Calculated properties

r2SCAN gives a neutral vacancy on the aluminum sublattice (site 1 of 2) in defect chalcopyrite cadmium aluminum sulfide (35-atom cell) a total spin magnetic moment of the cell of 1 μB and a largest local spin magnetic moment μ_spin of 0.136 μB.
HSE06 gives Zn6SeTe5 (Cm) a computed largest energy gap near the Fermi level of 1.891 eV and a computed HOMO-LUMO energy gap ΔE_HL of 1.891 eV.